DFT results

We ran PBEsol on the (11-20) surface of CdBaOS in P6_3mc (10.4 Å thick film) and found that its ionisation energy is 4.62 eV.

We ran PBEsol on the (0 1 0) surface of MgK2H3F in Immm (10.1 Å thick film) and found that its ionisation energy is 3.59 eV.

When a free-standing 2D crystal of Ge4Se3Te in P2_1/m (1 ML) is calculated with r2SCAN+rVV10, the ionisation energy is 4.63 eV.

We ran PBEsol on the (11-20) surface of Cu2CaS2 in P-3m1 (3.8 Å thick film) and found that its ionisation energy is 4.12 eV.

When the (1 0 0) surface of AlSc2Y2N5 in C2/m (18.8 Å thick film) is calculated with HSE06, the ionisation energy is 2.94 eV.

When the (1 0 1) surface of ThNCl in P4/nmm (10.5 Å thick film) is calculated with HSE06, the ionisation energy is 5.64 eV.

We ran HISS on the (11-20) surface of Al2GaN2P in P3m1 (5.0 Å thick film) and found that its ionisation energy is 5.82 eV.

When the (110) surface of LiSb3O4Cl2 in Amm2 (5.6 Å film) is calculated with r²SCAN (remark: doubtful: the cell's symmetry or starting geometry may have kept it from a lower structure), the ionisation energy is 5.43 eV.

Experimentally, SnO2 (P42/mnm) has an ionisation energy of 8.6 eV. We ran r²SCAN on a free-standing 2D crystal of SnO2 in P-3m1 (3 ML) and found that its ionisation energy is 8.64 eV.

We ran WC on the (0 0 1) surface of Ba2GeO4 in I4/mmm (6.5 Å thick film) and found that its ionisation energy is 2.58 eV.

When the (0 1 0) surface of Ba7Sb4O in C2/m (8.5 Å thick film) is calculated with HSE06, the ionisation energy is 3.22 eV.

When the (1 0 0) surface of PbCs2Cl2Br2 in I4/mmm (8.4 Å thick film) is calculated with HISS+SOC, the ionisation energy is 6.15 eV.

When the (10-10) surface of BaTlSb in P63mc (8.4 Å film) is calculated with HISS, the ionisation energy is 3.36 eV.

When the (100) surface of In4AlP4As in I-4m2 (6.2 Å film) is calculated with r²SCAN, the ionisation energy is 5.28 eV.

We ran HSEsol on the (0 0 1) surface of SiN2 in Pa-3 (11.1 Å thick film) and found that its ionisation energy is 6.72 eV.

We ran r2SCAN+rVV10 on the (100) surface of Cd5S2Se3 in C2 (14.2 Å film) and found that its ionisation energy is 6.00 eV.

We ran revTPSS on a sheet of BSe in Fmm2 (1 layer) and found that its ionisation energy is 5.67 eV.

When a free-standing 2D crystal of ZrS2Br2 in P-1 (4 ML) is calculated with MGGAC (remark: doubtful: the cell may not be fully relaxed), the ionisation energy is 6.64 eV.

When Sb substituting for Pb in a sheet of CaPb2O2Cl2 (1 in 10) is calculated with LDA (remark: doubtful), the ionisation energy is 4.40 eV.

When the (11-20) surface of ZnInAsSe in R3m (4.2 Å film) is calculated with LDA, the ionisation energy is 5.57 eV.

We ran TPSS on a free-standing 2D crystal of Al2In2S3Se and found that its ionisation energy is 6.27 eV.

We ran PBEsol on the (11-20) surface of RbBrF2 in R-3m (6.8 Å thick film) and found that its ionisation energy is 5.78 eV.

When the (1 1 0) surface of Pb4GeTe5 in I4 (7.1 Å thick film) is calculated with HSE06, the ionisation energy is 4.92 eV.

When a free-standing 2D crystal of ScSbSe3 in P2_1/m (2 ML) is calculated with vdW-DF-C09, the ionisation energy is 5.39 eV.